According to r²SCAN, Mn₆Si₂B [#189] has a mean Bader charge (Mn) of 0.42 e, a mean Bader charge (Si) of -0.71 e and a mean Bader charge (B) of -1.11 e. According to r2SCAN+rVV10, Pd2AuF11 [Ibam] has a mean Bader charge (Pd) of 1.90 e, a mean Bader charge (Au) of 1.58 e and a mean Bader charge (F) of -0.49 e. At the r²SCAN level, Ti₂ZnGa₃ [#65] shows a mean Bader charge (Ti) of 1.11 e, a mean Bader charge (Zn) of -0.31 e and a mean Bader charge (Ga) of -0.64 e. At the r2SCAN+rVV10 level, TlMnScSe₃ [#63] shows a mean Bader charge (Tl) of 0.61 e, a mean Bader charge (Mn) of 1.01 e, a mean Bader charge (Sc) of 1.79 e and a mean Bader charge (Se) of -1.14 e.